Q: What does diffusion Monte Carlo on cohesion (with LDA's fixed nodes) give for MgB2C2 (space group Pbcn, #60)?
A: The diffusion Monte Carlo cohesive energy is 5.96 eV/atom.

Task: estimate the diffusion Monte Carlo on cohesion (with LDA's fixed nodes) result for Ca3AsN (space group Pnma).
Answer: diffusion Monte Carlo cohesive energy 3.84 eV/atom

Task: estimate the diffusion Monte Carlo on cohesion (with LDA's fixed nodes) result for C5HB2N2 (space group R-3m, #166).
Answer: diffusion Monte Carlo cohesive energy 6.83 eV/atom

When ZrO2 (monoclinic, P21/c) is measured, the cohesive energy is 7.63 eV per atom (atomization enthalpy at 298 K, thermochemical cycle).
Task: estimate the diffusion Monte Carlo on cohesion (with LDA's fixed nodes) result for rutile-type ZrO2 (space group P4_2/mnm, #136).
Answer: diffusion Monte Carlo cohesive energy 7.67 eV/atom

In experiments on SiS2 (Ibam), the cohesive energy is 4.21 eV per atom (heats of formation).
Task: estimate the diffusion Monte Carlo on cohesion (with LDA's fixed nodes) result for CdI2-type SiS2 (space group P-3m1, #164).
Answer: diffusion Monte Carlo cohesive energy 4.09 eV/atom

Task: estimate the diffusion Monte Carlo on cohesion (with LDA's fixed nodes) result for Sr8ON4 (space group F-43m, #216).
Answer: diffusion Monte Carlo cohesive energy 3.61 eV/atom

Q: What does diffusion Monte Carlo on cohesion (with LDA's fixed nodes) give for ScHSe (space group P-6m2)?
A: The diffusion Monte Carlo cohesive energy is 4.34 eV/atom.

Measurements on B2O3 (phase not stated) find a cohesive energy of 3145.7 kJ/mol (298.15 K, enthalpy of atomisation at 298 K).
Task: estimate the diffusion Monte Carlo on cohesion (with LDA's fixed nodes) result for B2O3 (space group Cc, #9).
Answer: diffusion Monte Carlo cohesive energy 6.68 eV/atom

In the lab, SiI4 (Pa-3) shows a cohesive energy of 2.18 eV per atom (heats of formation).
Q: What does diffusion Monte Carlo on cohesion (with LDA's fixed nodes) give for SiI4 (space group I-42m, #121)?
A: The diffusion Monte Carlo cohesive energy is 2.46 eV/atom.

Task: estimate the diffusion Monte Carlo on cohesion (with LDA's fixed nodes) result for Al2SiSe (space group I-42d, #122).
Answer: diffusion Monte Carlo cohesive energy 3.95 eV/atom

Q: What does diffusion Monte Carlo on cohesion (with LDA's fixed nodes) give for BeB12N2 (space group R-3m, #166)?
A: The diffusion Monte Carlo cohesive energy is 6.17 eV/atom.

Q: What does diffusion Monte Carlo on cohesion (with LDA's fixed nodes) give for CO2 (space group Pa-3, #205)?
A: The diffusion Monte Carlo cohesive energy is 5.71 eV/atom.

Q: What does diffusion Monte Carlo on cohesion (with LDA's fixed nodes) give for Sb2TeSe2 (space group R3m)?
A: The diffusion Monte Carlo cohesive energy is 2.81 eV/atom.

Task: estimate the diffusion Monte Carlo on cohesion (with LDA's fixed nodes) result for SbPO4 (space group P4/nmm).
Answer: diffusion Monte Carlo cohesive energy 4.76 eV/atom